Computed values

According to TM, HfPt2NiSi4 (Pm, monoclinic) has a DOS near EF (about ±0.4 eV) of 0.358 states/eV per atom.
At the r²SCAN level, a (100)-oriented surface of RbK2OsO4 (I-4m2, tetragonal) (15.8 Å thick film) shows a work function φ of 3.55 eV.
According to GGA-PBEsol, Pb replacing Al (Pb_Al) (12-fold site) in CaRhAl5 (P4/mmm, tetragonal) (site fraction 1/20) has a DOS near EF (about ±0.4 eV) of 0.327 states/eV per atom.
According to r²SCAN, Cr replacing Ga (Cr_Ga) (site 2 of 2) in beta-Ga2Se3 (Cc, monoclinic) (site fraction 1/12) has a substitution energy E_sub of 0.94 eV.
According to SevenNet-0 (machine-learned potential), Hg substituting for Zn (site 4 of 7) in CdZn7S8 (Pm) (1 in 14) has a substitution energy E_sub of 1.54 eV.
At the GGA-PBEsol level, the (001) surface of KLiCu2Cl4 (I222) (8.0 Å film) shows an electron affinity (EA) of 2.91 eV.
According to r2SCAN+SOC, a neutral Ta vacancy (next to 4 Au, 4 Nb and 6 Ta) in Ta3Nb2Au (P4/mmm) (24-atom cell, from the pure elements) (remark: doubtful: it includes the strain energy of another functional's geometry) has a formation energy of 2.07 eV.
According to r2SCAN+rVV10, a (10-10)-oriented surface of Rb2LiCrI6 (P-3m1, trigonal) (20.5 Å thick film) (remark: doubtful: it includes the strain energy of another functional's geometry) has a surface energy per unit area of 0.14 J m⁻².
At the r2SCAN+rVV10 level, Sc6RuTeSe (P-6, hexagonal) (remark: doubtful: it includes the strain energy of another functional's geometry) shows an enthalpy of mixing ΔH_mix from the P-62m end members Sc6RuSe2 and Sc6RuTe2 of 6.265 meV per atom.
At the vdW-DF3-opt1 level, a neutral Cd vacancy (V_Cd) (site 3 of 3) in ordered Cd0.75Zn0.25Se (Pm, monoclinic) (32-atom supercell, referenced to the pure elements) (remark: doubtful: it includes the strain energy of another functional's geometry) shows a formation energy of 3.38 eV.
According to GGA-PBEsol, a (100)-oriented surface of Au4Ag3Sn2 (C2/m, monoclinic) (4.4 Å thick film) has an average nearest-neighbor distance ⟨dNN⟩ of 2.762 Å, a film thickness t from the outermost nuclear positions of 2.978 Å and a minimum interatomic distance of 2.685 Å.
According to HISS, neutral antisite vanadium on the Zr sublattice in a sheet of Zr2VSe6 (calculated in a cell of 36 atoms) (remark: doubtful: this k-mesh is coarse for a metal) has a work function φ of 6.64 eV.
At the LDA level, AlGa3N2PSb (Imm2, orthorhombic) (remark: doubtful: it includes the strain energy of another functional's geometry) shows an enthalpy of mixing ΔH_mix from the Amm2 end members Ga4N2PSb and Al4N2PSb of 5.108 meV per atom.
According to optB88-vdW, neutral antisite Ge on the Bi sublattice (Ge_Bi) in GeBi2Se4 (R-3m, rhombohedral) ((0001) biaxial strain ε = +0.8% (indexed on the ordered crystal's axes), 28 atoms per cell, elemental reference states) (remark: doubtful: it includes the strain energy of another functional's geometry) has a formation energy of -0.48 eV.
At the TM level, a (010)-oriented surface of SrPtIn (Pnma, orthorhombic) (9.1 Å thick film) (remark: doubtful: it includes the strain energy of another functional's geometry) shows a surface energy per unit area of 1.01 J m⁻².
At the N12 level, Sc2Te3 (C2/c, monoclinic) shows a calculated Eg of 0.00 eV.
At the r²SCAN level, GaAl3P3As (P3m1) shows a volume of 21.1 A^3/atom.
According to LDA (VWN), Rh replacing Sn (Rh_Sn) in Au5Sn (R32, rhombohedral) (25% Rh doping) has a DOS near EF (about ±0.4 eV) of 0.391 states/eV per atom.
At the PET-MAD-S 1.6+D3(BJ) (machine-learned potential) level, Sn3SSe5 (P31m, trigonal) shows a ΔHf of -0.46 eV atom⁻¹.
At the PET-MAD-S 1.6 (machine-learned potential) level, the (100) surface of RhAg2Zn5 (I4/mmm) (3.9 Å film) shows a surface energy per unit area of 1.11 J m⁻².
According to r²SCAN, a neutral Hf vacancy (V_Hf) in Ba3ScHf2O9 (P-3m1, trigonal) (calculated in a cell of 30 atoms) has a DOS near EF (about ±0.4 eV) of 0.959 states/eV per atom.
According to GGA-PBEsol, a (100) film of YbCuSb2 (about 13 Å thick, with yttrium in place of the outermost ytterbium) has an average nearest-neighbor distance ⟨dNN⟩ of 2.763 Å, a vertical distance between the top and bottom atoms of 11.26 Å and a substituent–host nearest-neighbor distance in the film of 2.979 Å.
According to HSE12, the (10-10) surface of Mg3Y3AuCu2 (P-62m) (6.4 Å film) has a DOS near EF (about ±0.2 eV) of 0.685 states/eV per atom.
At the GGA-PBEsol level, the (110) surface of Hf4CN3 (P4/mmm) (9.1 Å film) shows a DOS near EF (about ±0.2 eV) of 0.308 states/eV per atom.
At the r²SCAN level, a (110)-oriented surface of Y4TaN5 (I4, tetragonal) (21.1 Å thick film) shows a work function φ of 2.65 eV.
At the LDA level, Pt7Cu2 (P-31m, trigonal) (remark: doubtful: it includes the strain energy of another functional's geometry) shows a ΔHf of -0.06 eV atom⁻¹.
At the optPBE-vdW level, Ba2N2Cl (C2/c, monoclinic) shows a DOS near EF (about ±0.4 eV) of 0.428 states/eV per atom.
At the GGA-PBEsol level, a neutral Al vacancy (V_Al) in Na3AlAs2 (Ibam, orthorhombic) (calculated in a cell of 48 atoms) (remark: doubtful: the moment doesn't fit the electron count, so bands are partly filled on this k-mesh) shows a M_tot per cell of 1.788 μB and a largest atomic spin magnetic moment of 0.201 μB.
At the LDA level, a (100)-oriented surface of ScNi2Al2 (P4/nmm, tetragonal) (7.6 Å thick film) shows a DOS near EF (about ±0.2 eV) of 0.583 states/eV per atom.
According to r²SCAN, a (0001)-oriented surface of La2Pd6Al (R-3m, rhombohedral) (11.6 Å thick film) has a surface energy per unit area of 1.00 J m⁻².
According to r²SCAN, a neutral Pd vacancy (V_Pd) in RhPdCu6 (P4/mmm, tetragonal) (calculated in a cell of 32 atoms) has an average nearest-neighbor outward relaxation at the defect site of -0.055 Å and a largest host-atom relaxation distance of 0.062 Å.
According to LDA, NbMoAs4 (P2/m, monoclinic) has a DOS near EF (about ±0.4 eV) of 0.376 states/eV per atom.